First-principles data

We ran GGA-PBEsol on In impurity in the Σ5 (001) twist GB of bcc Mo (one impurity atom per 0.99 nm²) (remark: only its sign in r2SCAN was checked against measurements) and found that its Rice-Wang change in cleavage work per impurity atom (negative when embrittling), impurity left in place on cleavage is -1.47 eV.
When hcp-Ru STGB (10$\bar{1}$1)[1$\bar{2}$10] with Pd solute (one impurity atom per 0.66 nm²) is calculated with r2SCAN meta-GGA (remark: only its sign was checked against measurements), the Rice-Wang change in cleavage work per impurity atom (negative when embrittling), impurity left in place on cleavage is -0.83 eV and the segregation-induced change in ideal work of fracture per unit area, solute staying at its as-cleaved site is -0.20 J/m2.
We ran r2SCAN meta-GGA on Sc at the Σ5 (001) twist grain boundary in fcc Cu (one solute atom per 0.64 nm²) (remark: only its sign was checked against measurements; may depend strongly on the coverage) and found that its Δ(2γ_int) per solute atom in the Rice-Wang model, solute at its most stable site on either fracture surface (negative = embrittling) is 0.02 eV and its change in work of separation per unit area (solute at its most stable site on either fracture surface) is 0.01 J/m2.
We ran RPBE on Pt at the coincidence interface of Ru(0001) with Ti-terminated TiN(111) (one solute atom per 1.01 nm², matched at 16:13 surface cells, rotated by 13.9°, TiN strained by 0.3% and 0.3%) (remark: the same calculation in r2SCAN missed its lab check; an idealized interface, with no sites tried inside the TiN; the conductor would break within itself first) and found that its Rice-Wang strengthening energy per solute atom (positive = strengthening, negative = embrittling), solute remaining on the Ru surface is -0.03 eV.
When Cl at the [1$\bar{1}$0] Σ11 (113) symmetric tilt grain boundary in bcc W (one impurity atom per 1.00 nm²) is calculated with r2SCAN meta-GGA (remark: only its sign was checked against measurements), the Δ(2γ_int) per solute atom in the Rice-Wang model, solute at its most stable site on either fracture surface (negative = embrittling) is -4.68 eV and the change in work of separation per unit area (solute at its most stable site on either fracture surface) is -0.75 J/m2.